Computed values

formula  symmetry  method  spin splitting between the valence band edges [eV]  energy of the other spin channel's band edge above the conduction band minimum [eV]
KTl₂UCl₆  C2/m, #12  r2SCAN+U  2.94  0.02
Cs₂PuB₂O₇  C2/c, #15  r2SCAN+U  0.04  0.56
CuIrF₆  P-1, #2  r2SCAN+U  0.24  2.15
CsIn2VCl6  P21/c  r2SCAN+U+rVV10  0.04  1.53
ZnMnO₃  Pnma, #62  r2SCAN+U  0.31  0.78
NaTl2NpS4  P2/m  r2SCAN+rVV10  0.19  1.03
KEu₂Si₄O₁₀F  P2₁/c, #14  r²SCAN  5.40  0.10
Cs₂KUBr₆  Fm-3m, #225  r2SCAN+U  2.63  0.04
Tl2AgCrI6  R3  r2SCAN+U+rVV10  0.07  1.14
Ca₂Cr₃O₈  P-1, #2  r2SCAN+U  1.09  1.82
Cd5Mn3Cl16  Cm  r2SCAN+U+rVV10  0.09  0.02
Na₂AgCeBr₆  C2, #5  r2SCAN+U  0.68  0.86
La3AmO7  Cmcm  r²SCAN  0.53  1.78
Eu(SO₄)(OH)  P2₁/c, #14  r²SCAN  0.14  3.89
C8H12N2NiO4S  Pmc21  r2SCAN+rVV10  0.16  0.83
Li₂USnCl₈  P-1, #2  r2SCAN+U  0.14  1.01
Na₂Ba₄Tc₂O₁₁  Amm2, #38  r²SCAN  1.68  0.36
In₂UBr₂Cl₄  C2/m, #12  r2SCAN+U  0.27  0.93
Li₂EuGeO₂S₂  C2, #5  r²SCAN  2.97  0.21
Rb₂NaVBr₆  Fm-3m, #225  r2SCAN+U+rVV10  0.18  1.22
La₁₃Gd₃O₂₄  P1, #1  r²SCAN  0.04  0.00
K3CrF6  Fm-3m  r2SCAN+U  2.43  0.69
C₈H₂₄Cl₆N₂Re  Fm-3m, #225  r2SCAN+rVV10  1.20  1.24
NbP₃O₉  Cc, #9  r²SCAN  4.32  0.92
Li6CuB4O10  P-1  r2SCAN+U  0.52  2.35
SrMg₃₀TiO₃₂  P4/mmm, #123  r2SCAN+U  3.99  0.04
BaVWO6  C2  r2SCAN+U  1.47  0.62
Sr₂AgZnF₈  P-1, #2  r²SCAN  0.58  3.18
HgInNpI₆  P312, #149  r2SCAN+U  0.12  0.07
BaInNpBr6  P-31c  r2SCAN+U  0.33  0.74
SrAg₂GaF₈  P2/m, #10  r²SCAN  0.27  2.94
Co₂MnFe₃(PO₄)₆  R3, #146  r2SCAN+U  0.09  1.21